one Ru atom on free-standing monolayer 1H-MoS2 with O in place of one S of the upper face, where it lands from above, in a periodic sheet of 81 atoms
functional: HSE06+rVV10 on r2SCAN+rVV10 geometries
highest filled level relative to the vacuum (on the atom's side): -5.36 eV
lowest empty level relative to the vacuum (on the atom's side): -4.12 eV

one gold atom on free-standing monolayer 1H-WSe2 with one tungsten vacancy, where the adatom comes to rest from above, 2D periodic sheet model with 80 atoms
functional: r2SCAN+rVV10
highest filled level relative to the vacuum (on the atom's side): -4.90 eV
lowest empty level relative to the vacuum (on the atom's side): -4.51 eV

one Ti atom on free-standing monolayer 1T-HfS2 with two S vacancies, one in each face and as close as they can be, where it lands, in a periodic sheet of 46 atoms
functional: HSE06+rVV10 on r2SCAN+rVV10 geometries
highest filled level relative to the vacuum (on the atom's side): -4.81 eV
lowest empty level relative to the vacuum (on the atom's side): -4.03 eV

one Ti atom on a substrate-free 1H-WSe2 single layer with an isolated Se vacancy in the upper atomic plane of Se, where the adatom comes to rest from above, 2D periodic sheet model with 80 atoms
functional: HSE06+rVV10 on r2SCAN+rVV10 geometries
highest filled level relative to the vacuum (on the atom's side): -5.24 eV
lowest empty level relative to the vacuum (on the atom's side): -3.32 eV

1T-PtSe2 monolayer, free-standing, with one top-side Se point vacancy and one W atom, where the adatom comes to rest from above, 2D periodic sheet model with 47 atoms
functional: r2SCAN+rVV10
highest filled level relative to the vacuum (on the atom's side): -5.17 eV
lowest empty level relative to the vacuum (on the atom's side): -4.64 eV

single Mn atom on free-standing ML 1H-WSe2 with an in-plane Se divacancy, both vacancies in the top face at adjacent sites, where the adatom comes to rest from above, 2D periodic sheet model with 79 atoms
functional: HSE06+rVV10 on r2SCAN+rVV10 geometries
highest filled level relative to the vacuum (on the atom's side): -5.36 eV
lowest empty level relative to the vacuum (on the atom's side): -3.86 eV

lone Mo atom on a substrate-free pristine 1H-MoS2 single layer, adsorption site, 81-atom periodic sheet
functional: r2SCAN+rVV10
highest filled level relative to the vacuum (on the atom's side): -4.73 eV
lowest empty level relative to the vacuum (on the atom's side): -4.09 eV

one platinum atom on free-standing monolayer 1H-MoS2 with one molybdenum vacancy, adsorption site, 80-atom periodic sheet
functional: r2SCAN+rVV10
highest filled level relative to the vacuum (on the atom's side): -5.42 eV
lowest empty level relative to the vacuum (on the atom's side): -4.92 eV

isolated Pb atom on substrate-free 1H-MoS2 single layer with a through-thickness S divacancy, one S atom missing from each face at the same lateral site, adsorption site, 79-atom periodic sheet
functional: r2SCAN+rVV10
highest filled level relative to the vacuum (on the atom's side): -5.25 eV
lowest empty level relative to the vacuum (on the atom's side): -4.66 eV

isolated Mg atom on substrate-free 1H-MoSe2 single layer with a through-thickness Se divacancy, one Se atom missing from each face at the same lateral site, adsorption site, 79-atom periodic sheet
functional: r2SCAN+rVV10
highest filled level relative to the vacuum (on the atom's side): -4.75 eV
lowest empty level relative to the vacuum (on the atom's side): -4.07 eV

one Ca atom on free-standing pristine monolayer GaSe, where it lands, in a periodic sheet of 64 atoms
functional: r2SCAN+rVV10
highest filled level relative to the vacuum (on the atom's side): -4.39 eV
lowest empty level relative to the vacuum (on the atom's side): -2.68 eV

one Ca atom on a perfect hexagonal SiO2 bilayer sheet without a substrate, adsorption site, 84-atom periodic sheet
functional: r2SCAN+rVV10
highest filled level relative to the vacuum (on the atom's side): -2.99 eV
lowest empty level relative to the vacuum (on the atom's side): -2.35 eV